Relaxed structures from a DFT study of Me-amd adsorbed on Si-terminated NiSi2(111) precovered with 15.6 Si per nm²

They can include metastable forms and reference structures, such as a clean host or a free molecule. Learned potentials proposed many of the starting structures, and made any amorphous part.

A slab (C4H9N2Ni36Si90), relaxed in rev-vdW-DF2 with the first 54 atoms held:
141
Lattice="11.5344 0 0 -5.7672 9.9891 0 0 0 30" pbc="T T F"
Si 0 2.22 6
Si 3.845 2.22 6
Si 7.69 2.22 6
Si -1.922 5.55 6
Si 1.922 5.55 6
Si 5.767 5.55 6
Si -3.845 8.879 6
Si 0 8.879 6
Si 3.845 8.879 6
Ni 1.922 1.11 6.785
Ni 5.767 1.11 6.785
Ni 9.612 1.11 6.785
Ni 0 4.44 6.785
Ni 3.845 4.44 6.785
Ni 7.69 4.44 6.785
Ni -1.922 7.769 6.785
Ni 1.922 7.769 6.785
Ni 5.767 7.769 6.785
Si 0 0 7.57
Si 3.845 0 7.57
Si 7.69 0 7.57
Si -1.922 3.33 7.57
Si 1.922 3.33 7.57
Si 5.767 3.33 7.57
Si -3.845 6.659 7.57
Si 0 6.659 7.57
Si 3.845 6.659 7.57
Si 1.922 1.11 9.139
Si 5.767 1.11 9.139
Si 9.612 1.11 9.139
Si 0 4.44 9.139
Si 3.845 4.44 9.139
Si 7.69 4.44 9.139
Si -1.922 7.769 9.139
Si 1.922 7.769 9.139
Si 5.767 7.769 9.139
Ni 0 0 9.924
Ni 3.845 0 9.924
Ni 7.69 0 9.924
Ni -1.922 3.33 9.924
Ni 1.922 3.33 9.924
Ni 5.767 3.33 9.924
Ni -3.845 6.659 9.924
Ni 0 6.659 9.924
Ni 3.845 6.659 9.924
Si 0 2.22 10.709
Si 3.845 2.22 10.709
Si 7.69 2.22 10.709
Si -1.922 5.55 10.709
Si 1.922 5.55 10.709
Si 5.767 5.55 10.709
Si -3.845 8.879 10.709
Si 0 8.879 10.709
Si 3.845 8.879 10.709
Si -1.886 3.324 12.258
Si 1.94 3.319 12.268
Si 5.795 3.322 12.278
Si -3.821 6.646 12.286
Si 0.024 6.631 12.258
Si 3.867 6.646 12.287
Si -5.744 9.976 12.287
Si -1.902 9.969 12.278
Si 1.95 9.973 12.277
Ni 0.019 2.221 13.061
Ni 3.859 2.212 13.054
Ni 7.744 2.226 13.057
Ni -1.889 5.53 13.056
Ni 1.93 5.533 13.062
Ni 5.796 5.53 13.089
Ni 0.022 8.829 13.057
Ni -3.814 8.864 13.089
Ni 3.86 8.87 13.105
Si 5.804 1.089 13.705
Si 1.93 1.106 13.849
Si 3.852 4.435 13.849
Si 9.655 1.105 13.88
Si 0.021 4.428 13.895
Si 7.735 4.436 13.874
Si -1.897 7.732 13.874
Si 1.948 7.735 13.88
Si 5.791 7.756 13.885
Si 0.026 2.214 15.418
Si 3.867 2.207 15.394
Si 7.771 2.209 15.403
Si -1.871 5.52 15.41
Si 1.94 5.53 15.418
Si 5.808 5.514 15.448
Si 0.05 8.815 15.403
Si -3.794 8.861 15.448
Si 3.862 8.869 15.465
Ni 5.839 1.068 15.949
Ni 1.94 1.105 16.206
Ni 3.858 4.427 16.206
Ni 7.762 4.431 16.245
Ni -1.879 7.711 16.245
Ni 5.811 7.744 16.245
Ni 9.67 1.1 16.281
Ni 0.038 4.418 16.291
Ni 1.96 7.724 16.281
Si 3.971 0.02 16.769
Si 5.813 3.21 16.769
Si 7.66 0.017 16.881
Si -1.889 3.31 17.03
Si 1.965 3.305 16.978
Si -3.809 6.639 17
Si 0.034 6.64 17.03
Si 3.895 6.63 16.986
Si -5.717 9.96 16.986
Si 1.805 1.203 18.633
Si 3.705 4.494 18.633
Si 9.632 1.155 18.692
Si -0.03 4.457 18.702
Si 7.777 4.507 18.697
Si -1.937 7.66 18.697
Si 1.893 7.729 18.692
Si 5.752 7.778 18.663
Si 3.796 0.009 19.104
Si 5.736 3.368 19.104
Si 1.948 9.974 19.482
Si 0.001 0.024 19.623
Si 3.825 6.647 19.624
Si -1.904 3.344 19.716
Si 1.866 3.362 19.687
Si -0.004 6.636 19.716
Si 7.664 6.674 19.711
Si 5.713 1.141 19.804
H 3.879 8.873 21.273
N 2.066 9.904 21.404
N 5.83 1.073 21.619
H 4.03 2.128 21.751
C 3.202 9.247 22.049
C 6.889 0.459 22.177
C 4.773 1.687 22.429
H 2.884 8.382 22.655
H 3.776 9.947 22.678
H 4.253 0.942 23.052
H 5.164 2.495 23.065
C 7.024 0.377 23.669
H 7.95 0.876 23.99
H 1.333 9.314 23.983
H 6.182 0.836 24.191

A slab (C4H9N2Ni36Si90), relaxed in rev-vdW-DF2 with the first 54 atoms held:
141
Lattice="11.5344 0 0 -5.7672 9.9891 0 0 0 30" pbc="T T F"
Si 0 2.22 6
Si 3.845 2.22 6
Si 7.69 2.22 6
Si -1.922 5.55 6
Si 1.922 5.55 6
Si 5.767 5.55 6
Si -3.845 8.879 6
Si 0 8.879 6
Si 3.845 8.879 6
Ni 1.922 1.11 6.785
Ni 5.767 1.11 6.785
Ni 9.612 1.11 6.785
Ni 0 4.44 6.785
Ni 3.845 4.44 6.785
Ni 7.69 4.44 6.785
Ni -1.922 7.769 6.785
Ni 1.922 7.769 6.785
Ni 5.767 7.769 6.785
Si 0 0 7.57
Si 3.845 0 7.57
Si 7.69 0 7.57
Si -1.922 3.33 7.57
Si 1.922 3.33 7.57
Si 5.767 3.33 7.57
Si -3.845 6.659 7.57
Si 0 6.659 7.57
Si 3.845 6.659 7.57
Si 1.922 1.11 9.139
Si 5.767 1.11 9.139
Si 9.612 1.11 9.139
Si 0 4.44 9.139
Si 3.845 4.44 9.139
Si 7.69 4.44 9.139
Si -1.922 7.769 9.139
Si 1.922 7.769 9.139
Si 5.767 7.769 9.139
Ni 0 0 9.924
Ni 3.845 0 9.924
Ni 7.69 0 9.924
Ni -1.922 3.33 9.924
Ni 1.922 3.33 9.924
Ni 5.767 3.33 9.924
Ni -3.845 6.659 9.924
Ni 0 6.659 9.924
Ni 3.845 6.659 9.924
Si 0 2.22 10.709
Si 3.845 2.22 10.709
Si 7.69 2.22 10.709
Si -1.922 5.55 10.709
Si 1.922 5.55 10.709
Si 5.767 5.55 10.709
Si -3.845 8.879 10.709
Si 0 8.879 10.709
Si 3.845 8.879 10.709
Si 3.895 0.001 12.271
Si -1.904 3.308 12.282
Si 1.941 3.316 12.281
Si 5.783 3.309 12.265
Si -3.816 6.643 12.28
Si 0.02 6.639 12.281
Si 3.864 6.644 12.277
Si -5.73 9.979 12.277
Si 1.939 9.972 12.266
Ni -3.775 8.882 13.037
Ni 3.86 8.88 13.049
Ni 0.02 2.195 13.079
Ni 3.866 2.22 13.085
Ni 7.696 2.194 13.053
Ni -1.907 5.527 13.09
Ni 1.946 5.536 13.092
Ni 5.782 5.514 13.064
Ni 0.032 8.857 13.092
Si 5.809 7.766 13.706
Si 1.954 1.101 13.88
Si 5.778 1.095 13.879
Si 9.617 1.103 13.863
Si 0.021 4.413 13.878
Si 3.864 4.424 13.905
Si 7.701 4.4 13.862
Si -1.889 7.748 13.878
Si 1.961 7.758 13.865
Si 0.016 2.165 15.439
Si 3.865 2.222 15.444
Si 7.683 2.175 15.403
Si -1.93 5.502 15.443
Si 1.961 5.519 15.441
Si 5.787 5.527 15.418
Si 0.035 8.846 15.434
Si -3.742 8.884 15.392
Si 3.9 8.855 15.398
Ni 5.891 7.787 15.938
Ni 9.624 1.093 16.228
Ni 7.696 4.374 16.22
Ni 1.974 1.099 16.262
Ni 5.775 1.07 16.251
Ni 0.025 4.383 16.262
Ni 3.873 4.466 16.32
Ni -1.867 7.725 16.299
Ni 2.019 7.752 16.264
Si 0.068 6.614 16.805
Si 7.658 6.639 16.901
Si 4.059 6.738 16.928
Si 5.794 9.898 16.894
Si 7.709 -0.001 16.962
Si 1.938 3.293 17.014
Si 5.774 3.29 16.984
Si 9.608 3.291 16.983
Si -1.908 9.943 17.015
Si 9.349 1.04 18.65
Si 7.474 4.279 18.646
Si 1.603 7.762 18.576
Si 1.712 0.931 18.658
Si 5.525 1.013 18.672
Si -0.201 4.261 18.677
Si 3.55 4.267 18.7
Si -2.163 7.682 18.719
Si 5.107 7.431 19.052
Si 7.319 6.535 19.35
Si -0.19 6.517 19.444
Si 5.467 9.765 19.364
Si 5.521 3.209 19.618
Si 1.668 9.914 19.638
Si 1.649 3.079 19.689
Si 9.369 3.202 19.665
Si 3.088 6.376 19.722
Si -2.149 9.878 19.684
H -2.012 6.503 21.331
N 0.088 6.453 21.299
N 2.445 6.103 21.431
H 4.373 5.298 21.644
C 1.225 6.26 21.988
C -1.18 6.543 22.048
C 3.549 5.628 22.293
H -1.26 7.495 22.596
H -1.303 5.697 22.739
H 3.242 4.764 22.897
H 3.94 6.429 22.941
C 1.126 6.197 23.491
H 0.827 5.187 23.815
H 0.371 6.9 23.86
H 2.079 6.438 23.969

A slab (Ni36Si90), relaxed in rev-vdW-DF2 with the first 54 atoms held:
126
Lattice="11.5344 0 0 -5.7672 9.9891 0 0 0 30" pbc="T T F"
Si 0 2.22 6
Si 3.845 2.22 6
Si 7.69 2.22 6
Si -1.922 5.55 6
Si 1.922 5.55 6
Si 5.767 5.55 6
Si -3.845 8.879 6
Si 0 8.879 6
Si 3.845 8.879 6
Ni 1.922 1.11 6.785
Ni 5.767 1.11 6.785
Ni 9.612 1.11 6.785
Ni 0 4.44 6.785
Ni 3.845 4.44 6.785
Ni 7.69 4.44 6.785
Ni -1.922 7.769 6.785
Ni 1.922 7.769 6.785
Ni 5.767 7.769 6.785
Si 0 0 7.57
Si 3.845 0 7.57
Si 7.69 0 7.57
Si -1.922 3.33 7.57
Si 1.922 3.33 7.57
Si 5.767 3.33 7.57
Si -3.845 6.659 7.57
Si 0 6.659 7.57
Si 3.845 6.659 7.57
Si 1.922 1.11 9.139
Si 5.767 1.11 9.139
Si 9.612 1.11 9.139
Si 0 4.44 9.139
Si 3.845 4.44 9.139
Si 7.69 4.44 9.139
Si -1.922 7.769 9.139
Si 1.922 7.769 9.139
Si 5.767 7.769 9.139
Ni 0 0 9.924
Ni 3.845 0 9.924
Ni 7.69 0 9.924
Ni -1.922 3.33 9.924
Ni 1.922 3.33 9.924
Ni 5.767 3.33 9.924
Ni -3.845 6.659 9.924
Ni 0 6.659 9.924
Ni 3.845 6.659 9.924
Si 0 2.22 10.709
Si 3.845 2.22 10.709
Si 7.69 2.22 10.709
Si -1.922 5.55 10.709
Si 1.922 5.55 10.709
Si 5.767 5.55 10.709
Si -3.845 8.879 10.709
Si 0 8.879 10.709
Si 3.845 8.879 10.709
Si -1.879 3.324 12.263
Si 1.933 3.323 12.263
Si 5.792 3.328 12.275
Si -3.817 6.644 12.289
Si 0.027 6.625 12.263
Si 3.871 6.645 12.289
Si -5.741 9.974 12.289
Si -1.908 9.968 12.275
Si 1.957 9.969 12.277
Ni 3.84 2.223 13.042
Ni 7.748 2.227 13.046
Ni 0.022 8.825 13.046
Ni 0.026 2.215 13.066
Ni -1.884 5.528 13.066
Ni 1.94 5.529 13.066
Ni 5.797 5.532 13.094
Ni -3.815 8.862 13.094
Ni 3.866 8.867 13.096
Si 5.791 1.096 13.644
Si 1.934 1.101 13.865
Si 9.659 1.103 13.869
Si 0.031 4.422 13.899
Si 3.858 4.435 13.865
Si 7.736 4.438 13.876
Si -1.898 7.73 13.876
Si 1.951 7.732 13.869
Si 5.794 7.754 13.894
Si 0.048 2.205 15.429
Si 3.855 2.214 15.382
Si 7.775 2.219 15.389
Si -1.862 5.515 15.431
Si 1.959 5.516 15.429
Si 0.044 8.806 15.389
Si 5.817 5.513 15.459
Si -3.788 8.854 15.459
Si 3.883 8.857 15.46
Ni 5.819 1.08 15.861
Ni 1.957 1.088 16.237
Ni 9.676 1.094 16.244
Ni 3.881 4.421 16.237
Ni 1.969 7.722 16.244
Ni 0.054 4.409 16.284
Ni 7.758 4.423 16.253
Ni -1.874 7.718 16.253
Ni 5.815 7.742 16.253
Si 4.001 0.032 16.773
Si 7.637 0.031 16.771
Si 5.818 3.179 16.772
Si -1.882 3.295 17.033
Si 1.988 3.292 17.026
Si -3.798 6.633 17.019
Si 0.05 6.642 17.033
Si 3.891 6.631 17.007
Si -5.719 9.964 17.007
Si 1.929 1.11 18.689
Si 9.665 1.111 18.694
Si 0.037 4.418 18.688
Si 3.848 4.434 18.689
Si 7.756 4.433 18.704
Si -1.883 7.715 18.704
Si 1.948 7.723 18.694
Si 5.8 7.75 18.68
Si 4.063 0.083 19.115
Si 7.531 0.091 19.113
Si 5.804 3.099 19.115
Si 1.941 3.319 19.65
Si 3.872 6.635 19.635
Si -5.733 9.977 19.634
Si -1.859 3.32 19.662
Si -3.804 6.636 19.661
Si 0.04 6.609 19.662
Si 5.795 1.094 20.45
